Computed values

[r2SCAN+rVV10] monoclinic InVO4 in C2/m: formation energy = -2.3 eV per atom
[r2SCAN+rVV10] Cd2ZnTe2Se in Cmc2_1: density = 5.74 g/cm³, energy above competing phases = 30 meV/atom, cohesive energy = 2.60 eV/atom
[r2SCAN+rVV10] Rb2ZnSiO4(100) slab in I-4: ionization energy = 4.2 eV
[HSE06 with spin-orbit coupling] CuAu2TaTe4 in P-42m: excess of the least direct gap over the band gap by HSE06 with spin-orbit coupling = 0.43 eV, narrowing of HSE06's band gap by spin-orbit coupling = 0.08 eV